DFT results

## interstitial H near the interface of SiO2 on the polar faces of 4H-SiC, 3.1 Å into the amorphous SiO2 from interface 2, the C face, (000-1), of 4H-SiC against SiO2, bonded to 1 O at charge +1, bonded to 1 O at charge -1
HSE06 results
remark: one site in one model; its rebonding leaves an atom further out short of a bond; the H stays a proton, with its electrons on the stack's own atoms; this method missed its lab check
E(+1/0) − E_V in terms of the 4H-SiC valence band edge: 0.19 eV
+1/0 defect level measured down from the conduction-band bottom of 4H-SiC: 2.95 eV
+1/0 trap level above the valence band edge of amorphous SiO2: 2.42 eV
E_CBM(a-SiO2) − ε(+1/0): 5.05 eV
E(0/-1) − E_V in terms of the 4H-SiC valence band edge: 1.93 eV
0/-1 defect level measured down from the conduction-band bottom of 4H-SiC: 1.20 eV